With ωB97X-D3(BJ), we obtain for the formation of SiH3SiHCl2 from SiH2Cl2 and SiH2 via gas-phase insertion a Hirshfeld charge on the less positive Si at the reaction site in the product of 0.21 e and a Hirshfeld charge on the more positive Si at the reaction site in the product of 0.26 e.
Calculations on the formation of SiHCl2SiHF2 from SiH2Cl2 and SiF2 via gas-phase insertion with ωB97X-D3(BJ) yield a Hirshfeld charge on the less positive Si at the reaction site in the product of 0.27 e and a Hirshfeld charge on the more positive Si at the reaction site in the product of 0.42 e.